| Formula | Symmetry | System | Theory | Result |
|---|---|---|---|---|
| ordered Sc3Hf0.5Zr0.5 | Pmm2 | - | r²SCAN | density of states within about 0.2 eV of the Fermi level 1.616 states/eV per atom |
| InAuSn | I4/mmm | - | PBEsol | density of states within about 0.2 eV of the Fermi level 0.438 states/eV per atom |
| MgYCu2 | P63/mmc | at 20 GPa | PBEsol | density of states within about 0.2 eV of the Fermi level 0.699 states/eV per atom |
| Fe2Co3PtNi2 | Pmm2 | - | PBEsol | density of states within about 0.2 eV of the Fermi level 0.862 states/eV per atom; spin polarisation near the Fermi level -53.14 %; shear modulus (Hill average) 103.8 GPa; Young's modulus (Hill average) 271.3 GPa; largest spin moment on one atom 2.752 μB; Poisson's ratio (Hill average) 0.306 |
| Ta3TiC4 | Pm-3m | - | PBEsol | density of states within about 0.2 eV of the Fermi level 0.294 states/eV per atom |
| La2Bi | I4/mmm | - | r²SCAN | density of states within about 0.2 eV of the Fermi level 1.243 states/eV per atom |
| Zr2InN | P63/mmc | +4.5% shear strain between [0001] and [1-100] | PBEsol | density of states within about 0.2 eV of the Fermi level 0.411 states/eV per atom; energy relative to the unstrained cell 9.992 meV/atom; shear stress 4.134 GPa |
| W4IrRh3 | Fmm2 | - | r²SCAN | density of states within about 0.2 eV of the Fermi level 0.684 states/eV per atom |
| NbPt3 | Pmmn | +1% biaxial strain in the (100) plane | PBEsol | density of states within about 0.2 eV of the Fermi level 0.604 states/eV per atom; energy relative to the unstrained cell 4.527 meV/atom; mean in-plane stress, positive in tension 4.714 GPa |
| NbPtSe2Te2 | P-3m1 | - | LDA | density of states within about 0.2 eV of the Fermi level 0.481 states/eV per atom |
| BaPbTaNbO6 | F-43m | - | HSE06 | density of states within about 0.2 eV of the Fermi level 0.290 states/eV per atom |
| Ni2Pd4Ge3 | Amm2 | +2% biaxial strain in the (001) plane, other dimensions held | r²SCAN | density of states within about 0.2 eV of the Fermi level 0.315 states/eV per atom |
| Fe6AlSi | R-3m | - | r2SCAN+rVV10 | density of states within about 0.2 eV of the Fermi level 0.849 states/eV per atom; spin polarisation near the Fermi level -54.95 %; largest spin moment on one atom 2.578 μB |
| A15-type V3Ge | - | - | rSCAN | density of states within about 0.2 eV of the Fermi level 1.432 states/eV per atom |
| W2Ta3Ni | P4/mmm | - | r²SCAN | density of states within about 0.2 eV of the Fermi level 0.888 states/eV per atom |
| 4H-metallic silver | P63/mmc | +1% uniaxial strain along [11-20] | OFR2 | density of states within about 0.2 eV of the Fermi level 0.271 states/eV per atom; mean Fermi velocity 13.79 10⁵ m/s; energy relative to the unstrained cell 0.095 meV/atom; uniaxial stress, positive in tension 0.488 GPa |
| In4NP2As | Pmm2 | - | HSE06 | density of states within about 0.2 eV of the Fermi level 0.012 states/eV per atom |
| TiVGe2 | Pmm2 | +3% biaxial strain in the (100) plane, other dimensions held | r²SCAN | density of states within about 0.2 eV of the Fermi level 0.630 states/eV per atom; mean Fermi velocity 4.278 10⁵ m/s; energy relative to the unstrained cell 26.39 meV/atom; mean in-plane stress, positive in tension 9.076 GPa |
| Fe4Pt4Ni | I4/mmm | - | HSE12 | density of states within about 0.2 eV of the Fermi level 0.301 states/eV per atom; spin polarisation near the Fermi level -42.11 %; largest spin moment on one atom 3.506 μB |
| HfAuGeSi | P4/nmm | - | OFR2 | density of states within about 0.2 eV of the Fermi level 0.411 states/eV per atom |
| Li4Ag3 | I4/mmm | on the lattice of Mg4Ag3 | OFR2 | density of states within about 0.2 eV of the Fermi level 0.330 states/eV per atom |
| CaCu | Pm-3m | - | LDA (VWN) | density of states within about 0.2 eV of the Fermi level 0.764 states/eV per atom; mean Fermi velocity 5.926 10⁵ m/s |
| PSeO | I4/mmm | - | PBEsol+D3(BJ) | density of states within about 0.2 eV of the Fermi level 0.157 states/eV per atom |
| ordered Sn0.4Si0.2Ge0.4 | R3m | +2.4% biaxial strain in the (0001) plane | revTPSS | density of states within about 0.2 eV of the Fermi level 0.087 states/eV per atom; energy relative to the unstrained cell 10.04 meV/atom; mean in-plane stress, positive in tension 2.426 GPa |
| MgZnInAl2 | I4mm | - | LDA | density of states within about 0.2 eV of the Fermi level 0.256 states/eV per atom |
| TiIr4Ge3 | I4/mmm | - | PBEsol | density of states within about 0.2 eV of the Fermi level 0.860 states/eV per atom |
| Sr2In6Cd | P-3m1 | - | r²SCAN | density of states within about 0.2 eV of the Fermi level 0.415 states/eV per atom |
| K2TaI6 | Fm-3m | - | SCAN | density of states within about 0.2 eV of the Fermi level 0.941 states/eV per atom |
| PdAl2 | Fm-3m | at 16 GPa | LDA | density of states within about 0.2 eV of the Fermi level 0.356 states/eV per atom; mean Fermi velocity 10.92 10⁵ m/s |
| UCu2Sn2 | P4/nmm | - | HSE12s | density of states within about 0.2 eV of the Fermi level 0.271 states/eV per atom; spin polarisation near the Fermi level 10.71 %; largest spin moment on one atom 2.811 μB |
| LaCdIn2Al4 | P4/mmm | -1.5% uniaxial strain along [110] | PBEsol | density of states within about 0.2 eV of the Fermi level 0.352 states/eV per atom; energy relative to the unstrained cell 0.740 meV/atom; uniaxial stress, positive in tension -0.726 GPa |
| K2BaIrO5 | Immm | at 2 GPa | r2SCAN-L | density of states within about 0.2 eV of the Fermi level 0.731 states/eV per atom |